{"formula": "gas-phase ion-pair formation e⁻ + ZnMe(vinyl) → ZnMe⁺ + C2H3⁻ + e⁻", "xc": "PBE0-D3(BJ)//ωB97X-D3(BJ)", "remark": "not checked against measurements", "0 K thermochemical threshold energy [eV]": 10.13}
{"formula": "the gas-phase dissociative ionization e⁻ + RuO(OH)2 → RuO(OH)⁺ + OH + 2 e⁻", "xc": "CCSD(T)//ωB97X-D3(BJ)", "remark": "not checked against measurements; some of this molecule's thresholds have a large triples correction; a ground state's spin is unsure", "0 K thermochemical threshold energy [eV]": 11.67}
{"formula": "gas-phase dissociative ionization e⁻ + Hf(NMe2)2(NEtMe) → Hf(NMe2)(NEtMe) + NMe2⁺ + 2 e⁻", "xc": "PBE0-D3(BJ)//ωB97X-D3(BJ)", "remark": "not checked against measurements; a ground state's spin is unsure; the ion is taken intact, though it has a lower isomer", "0 K thermochemical threshold energy [eV]": 12.55}
{"formula": "gas-phase ion-pair formation e⁻ + NiF(dmap) → NiF⁻ + dmap⁺ (rearranged) + e⁻", "case": "dmap: 1-dimethylamino-2-propoxo", "xc": "PBE0-D3(BJ)//ωB97X-D3(BJ)", "remark": "not checked against measurements; a ground state's spin is unsure", "0 K thermochemical threshold energy [eV]": 7.99}